Calculated properties

amorphous In-Ga-Zn oxide (In:Ga:Zn = 3:1:1), Zn atom (bonded to 4 O; 2.71 Å from the defect) at an O vacancy (charge +2; the missing O was bonded to 2 In and 2 Zn; nearest metals Zn at 2.2 Å, In at 2.4 Å, In at 2.5 Å, Zn at 2.7 Å and Ga at 3.4 Å) by DFT-r2SCAN (remark: such values missed their lab check; a learned potential made the glass) → ⁶⁷Zn quadrupole coupling constant (C_Q) 27.3 MHz, quadrupolar asymmetry parameter η_Q 0.20
a-In-Zn-O (cation ratio In:Zn = 1:3), Zn atom (bonded to 4 O; 3.43 Å from the defect) at an O vacancy holding one H (charge -1; as H on metal; the missing O was bonded to 4 Zn; nearest metals Zn at 1.3 Å, Zn at 1.7 Å, Zn at 1.7 Å, Zn at 2.8 Å and In at 3.3 Å) by LAK on r2SCAN geometries (remark: such values missed their lab check; a learned potential made the glass; it may ionize in a larger cell; metals trap two of the electrons, and in HSE06 such forms are almost never as stable as charge +1; includes a lasting rearrangement of the glass) → ⁶⁷Zn quadrupole coupling constant (C_Q) 27.3 MHz
non-crystalline InGaZnO₄, Zn atom (bonded to 4 O; 3.88 Å from the defect) at interstitial H (charge -1; as a hydroxyl; nearest metals Zn at 2.5 Å, Zn at 2.5 Å, Ga at 2.7 Å, In at 2.9 Å and Ga at 3.0 Å) by LAK on r2SCAN geometries (remark: such values missed their lab check; a learned potential made the glass; it may ionize in a larger cell; metals trap two of the electrons, and in HSE06 such forms are almost never as stable as charge +1) → ⁶⁷Zn quadrupole coupling constant (C_Q) -13.2 MHz
amorphous In-Ga-Zn oxide (In:Ga:Zn = 1:1:4), Zn atom (with a share of the trapped electrons; neighbours O at 1.99, 1.99 and 2.01 Å; nearest metal Zn at 2.64 Å; 1.71 Å from the defect) at an O vacancy (charge 0; the missing O was bonded to 4 Zn; nearest metals Zn at 1.7 Å, Zn at 1.8 Å, Zn at 2.0 Å, Zn at 2.1 Å and Zn at 2.8 Å) by DFT-r2SCAN (remark: such values missed their lab check; a learned potential made the glass) → ⁶⁷Zn quadrupole coupling constant (C_Q) -5.5 MHz, quadrupolar asymmetry parameter η_Q 0.77
a-In-Zn-O (cation ratio In:Zn = 2:1), Zn atom (bonded to 5 O; 2.79 Å from the defect) at interstitial H (charge -1; as a hydroxyl; nearest metals In at 2.6 Å, Zn at 2.7 Å, In at 2.7 Å, In at 2.7 Å and Zn at 2.8 Å) by DFT-r2SCAN (remark: such values missed their lab check; a learned potential made the glass; it may ionize in a larger cell; metals trap two of the electrons, and in HSE06 such forms are almost never as stable as charge +1) → ⁶⁷Zn quadrupole coupling constant (C_Q) 4.5 MHz, quadrupolar asymmetry parameter η_Q 0.73
amorphous In-Zn oxide (In:Zn = 1:5), Zn atom (bonded to 4 O at 2.01 to 2.04 Å), defect-free, quenched sample 1 by HSE06 on r2SCAN geometries (remark: such values missed their lab check; a learned potential made the glass) → ⁶⁷Zn quadrupole coupling constant (C_Q) -15.1 MHz
In-Ga-Zn oxide (amorphous, 5:1:6 metal atomic ratio), Zn atom (bonded to 4 O; 3.75 Å from the defect) at an O vacancy (charge +2; the missing O was bonded to 1 In and 3 Zn; nearest metals Zn at 1.8 Å, Zn at 2.4 Å, Zn at 2.5 Å, Zn at 2.9 Å and In at 3.2 Å) by DFT-r2SCAN (remark: such values missed their lab check; a learned potential made the glass) → ⁶⁷Zn quadrupole coupling constant (C_Q) 13.0 MHz, quadrupolar asymmetry parameter η_Q 0.58
In-Ga-Zn oxide (amorphous, 1:3:6 metal atomic ratio), Zn atom (with a share of the trapped electrons; neighbours O at 2.02, 2.05 and 2.07 Å; nearest metal Zn at 2.51 Å; 5.13 Å from the defect) at interstitial H (charge -1; as a hydroxyl; nearest metals Zn at 2.5 Å, Zn at 2.6 Å, Zn at 2.7 Å, Ga at 2.8 Å and Ga at 2.8 Å) by DFT-r2SCAN (remark: such values missed their lab check; a learned potential made the glass; metals trap two of the electrons, and in HSE06 such forms are almost never as stable as charge +1) → ⁶⁷Zn quadrupole coupling constant (C_Q) 17.6 MHz, quadrupolar asymmetry parameter η_Q 0.56
In-Ga-Zn oxide (amorphous, 1:2:1 metal atomic ratio), Zn atom (bonded to 4 O; 3.26 Å from the defect) at an O vacancy holding one H (charge +1; as H on metal; the missing O was bonded to 2 In and 1 Ga; nearest metals In at 2.0 Å, In at 2.1 Å, Ga at 3.0 Å, In at 3.3 Å and Zn at 3.3 Å) by DFT-r2SCAN (remark: such values missed their lab check; a learned potential made the glass) → ⁶⁷Zn quadrupole coupling constant (C_Q) -16.2 MHz, quadrupolar asymmetry parameter η_Q 0.41
In-Ga-Zn oxide (amorphous, 4:2:3 metal atomic ratio), Zn atom (with a share of the trapped electrons; neighbours O at 1.98, 2.04 and 2.06 Å; nearest metal In at 2.61 Å; 3.67 Å from the defect) at an O vacancy holding one H (charge -1; as H on metal; the missing O was bonded to 3 In and 1 Zn; nearest metals In at 2.2 Å, In at 2.2 Å, Zn at 2.3 Å, In at 2.3 Å and Ga at 3.2 Å) by HSE06 on r2SCAN geometries (remark: such values missed their lab check; a learned potential made the glass; it may ionize in a larger cell; metals trap two of the electrons, and in HSE06 such forms are almost never as stable as charge +1) → ⁶⁷Zn quadrupole coupling constant (C_Q) 14.7 MHz, quadrupolar asymmetry parameter η_Q 0.56
In-Ga-Zn oxide (amorphous, 5:1:3 metal atomic ratio), Zn atom (bonded to 4 O at 1.91 to 2.10 Å), defect-free, melt-quenched sample 2 by LAK on r2SCAN geometries (remark: such values missed their lab check; a learned potential made the glass; the sign means little, as η is near 1) → ⁶⁷Zn quadrupole coupling constant (C_Q) -19.9 MHz
In-Ga-Zn oxide (amorphous, 1:1:2 metal atomic ratio), Zn atom (bonded to 4 O; 3.02 Å from the defect) at an O vacancy holding one H (charge +1; as H on metal; the missing O was bonded to 2 In and 2 Zn; nearest metals Zn at 1.9 Å, In at 2.1 Å, In at 2.5 Å, Zn at 3.0 Å and Ga at 3.4 Å) by LAK on r2SCAN geometries (remark: such values missed their lab check; a learned potential made the glass) → ⁶⁷Zn quadrupole coupling constant (C_Q) 33.0 MHz
a-Ga-Zn-O (cation ratio Ga:Zn = 1:2), Zn atom (bonded to 4 O at 1.89 to 2.05 Å) (the lower in coupling of 2 such), defect-free, melt-quenched sample 1 by LAK on r2SCAN geometries (remark: such values missed their lab check; a learned potential made the glass) → ⁶⁷Zn quadrupole coupling constant (C_Q) 25.7 MHz
In-Ga-Zn oxide (amorphous, 4:1:1 metal atomic ratio), Zn atom (bonded to 5 O; to 4 O without the defect; 3.11 Å from the defect) at interstitial H (charge -1; as H on metal; nearest metals In at 1.8 Å, In at 1.9 Å, Zn at 3.1 Å, In at 3.3 Å and Ga at 3.3 Å) by HSE06 on r2SCAN geometries (remark: such values missed their lab check; a learned potential made the glass; usually not the lowest form at this charge) → ⁶⁷Zn quadrupole coupling constant (C_Q) 33.8 MHz
a-In-Zn-O (cation ratio In:Zn = 1:1), Zn atom (bonded to 4 O; 3.57 Å from the defect) at an O vacancy holding one H (charge +1; as H on metal; the missing O was bonded to 3 In and 1 Zn; nearest metals Zn at 2.0 Å, In at 2.2 Å, In at 2.2 Å, In at 2.7 Å and Zn at 3.3 Å) by HSE06 on r2SCAN geometries (remark: such values missed their lab check; a learned potential made the glass) → ⁶⁷Zn quadrupole coupling constant (C_Q) 29.2 MHz